DFT results

bare rutile SnO2(110), ordered monolayer of the thiol C12H10S (R-SH → RS* + H*, R = biphenyl-4-yl, H* on a surface anion), 2.33 molecules per nm², 1 per cell / BEEF-vdW on rev-vdW-DF2 geometries (remark: not checked against measurements; sensitive to the slab's thickness) / monolayer formation energy per molecule from the uncoated substrate and the vapor (negative values favorable) -2.14 eV
bare Ta(110), ordered monolayer of the alkyne C10H18 (R-C≡CH → RCC* + ½ H2, R = octyl), 4.35 molecules per nm², 1 per cell / optB88-vdW on rev-vdW-DF2 geometries (remark: not checked against measurements) / monolayer formation energy per molecule from the uncoated substrate and the vapor (negative values favorable) -4.66 eV
(111) face of bare rhodium, ordered monolayer of the carboxylic acid C12H25NO2 (R-COOH → RCOO* + ½ H2, R = 11-aminoundecyl), 4.6 molecules per square nanometre, with 2 in the computational cell / BEEF-vdW on rev-vdW-DF2 geometries (remark: not checked against measurements) / monolayer formation energy per molecule from the uncoated substrate and the vapor (negative values favorable) -1.25 eV / substrate workfunction (WF) before SAM deposition 5.36 eV
bare (110)-oriented RuAl surface, ordered monolayer of the sulfonic acid C18H38O3S (R-SO3H → RSO3* + ½ H2, R = octadecyl), 3.19 molecules per square nanometre, with 2 in the computational cell / r2SCAN+rVV10 on rev-vdW-DF2 geometries (remark: not checked against measurements; r2SCAN+rVV10's magnetism here may be an artefact) / monolayer formation energy per molecule from the uncoated substrate and the vapor (negative values favorable) -3.18 eV / substrate workfunction (WF) before SAM deposition 4.82 eV